r²SCAN gives a neutral W vacancy in a sheet of TaWS3Se (36-atom supercell, referenced to the pure elements) a ΔEf of 5.27 eV. PET-OMat-S (machine-learned potential) predicts that neutral Fe on the Mo site in Mo-Fe compound MoFe4 (No. 87) (supercell of 25 atoms, under molybdenum-rich conditions) has a ΔEf of -0.24 eV.